crystal & space group & functional & remark & result \\
\hline
Mg2HfTaN4 & P2/m & DFT (PBEsol) & without LO-TO splitting & ω$_{max}$(Γ) 665 1/cm \\
Sc2In2GaN5 & C2/m & PET-OMat-S (machine-learned potential) & - & G$_{Hill}$ 103.1 GPa; E$_{VRH}$ 258.0 GPa; Poisson's ratio (Hill) 0.252; isotropic aggregate V$_P$ 6.943 km s⁻¹; speed of sound (shear waves, polycrystal) 4.000 km s⁻¹; Θ$_D$ (elastic) 580.2 K \\